First-principles data

GeSi2 [P-3m1, #164]; DFT (PBEsol); formation energy 0.0 eV/atom
Br2Pb3Te2 [C2/m, #12], -1.5% biaxial strain in the (001) plane; DFT (PBEsol); onset of strong absorption (10 per μm) 1.710 eV; reflectance at 589 nm 49.47 %; refractive index at 589 nm 5.045; extinction coefficient at 589 nm 1.842; refractive index at 193 nm 1.116; extinction coefficient at 193 nm 1.196
Cu2SiS2Te [Imm2]; DFT (r2SCAN); density 4.774 g/cm³; mean distance to the nearest neighbour 2.256 Å; lattice constant a 3.885 Å; lattice constant b 11.23 Å; lattice constant c 5.530 Å; mean distance from the Si site to its 2 nearest neighbours 2.125 Å
Bi2Ge [Pbam, #55]; rev-vdW-DF2; density 8.252 g/cm³; mean distance to the nearest neighbour 2.778 Å; lattice constant a 10.95 Å; lattice constant b 16.46 Å; lattice constant c 4.381 Å; mean distance from the Bi site to its 3 nearest neighbours 2.884 Å
V-Cr-Co compound V4CrCo3 [P4/mmm, #123]; DFT (r2SCAN); magnetic moment 0.6 μB/atom
demicheleite-(I) (BiIS); r2SCAN+D3(BJ); electron effective mass 0.36 m_e
Cs2I6Po [Fm-3m, #225], +4.5% biaxial strain in the (110) plane, other dimensions held; DFT (r2SCAN) (remark: without LO-TO splitting); highest zone-center phonon 135 cm-1
yttrium manganese oxide (YMn2O6) [P-31m, #162]; TPSS; calculated band gap 0.0 eV
Ba2ZnMoO6 [Fm-3m]; HSEsol; calculated smallest direct gap 3.798 eV
NbAl3CN3 [P3m1]; DFT (r2SCAN); density 5.015 g/cm³; mean distance to the nearest neighbour 2.083 Å; lattice constant a 2.911 Å; lattice constant c 10.28 Å; mean distance from the Al site to its 6 nearest neighbours 2.087 Å
hafnium vanadium tin sulfide (HfV2SnS8) [P2/m, #10], spins ferromagnetic; r2SCAN+D3(BJ); lattice constant a 6.119 Å; lattice constant b 3.467 Å; lattice constant c 11.41 Å; density 4.497 g/cm³; mean distance to the nearest neighbour 2.427 Å; β of the conventional cell 90.14 °
Nb-Ru-Al-Ag compound Nb3Ru6AlAg2 [Immm, #71]; r2SCAN+rVV10; volume 15 Å³/atom
Mg-Cu-Ni-In compound MgCuNiIn [F-43m, #216]; r2SCAN-L; volume 15 Å³/atom
nickel germanide (NiGe2) [Fm-3m, #225]; PET-OMat-S (machine-learned potential) (remark: without LO-TO splitting); highest zone-center phonon 199 cm-1
weberite-type La3NbO7 [Pnma, #62], +2.4% biaxial strain in the (100) plane, other dimensions held; r2SCAN+SOC (remark: doubtful); hole mass (harmonic mean over directions) 3.376 m_e
Ag2AsSbSe4 [Imma, #74]; DFT (r2SCAN); formation energy -0.1 eV/atom
Ta-Ru-Au compound TaRu4Au [F-43m, #216]; DFT (r2SCAN) (remark: without LO-TO splitting); highest zone-center phonon 340 cm-1
CdGeNSr2 [P21/m, #11], -3% biaxial strain in the (001) plane; hybrid DFT (HSE06); calculated band gap 0.0 eV
AlGaS2Te [P43, #78]; hybrid DFT (HSE06); formation energy -0.8 eV/atom
HfS4Se4Ti2Zr [C2/m, #12], at 4 GPa; HISS; calculated smallest direct gap 0.481 eV
magnesium tin cadmium selenide (Mg2SnCdSe4) [C2/m, #12]; evGW0@r2SCAN; calculated smallest direct gap 2.345 eV
Ba4ClHN2 [R-3m, #166]; PET-OMAD-S (machine-learned potential) (remark: without LO-TO splitting); highest zone-center phonon 696 cm-1
tantalum tungsten germanide (Ta2WGe2) [P4/mbm, #127]; hybrid DFT (HSE06); formation energy -0.2 eV/atom
Pt-Ag compound Pt5Ag [P4/mmm, #123], +1.6% biaxial strain in the (100) plane; MACE-MPA-0 (machine-learned potential); volume 16 Å³/atom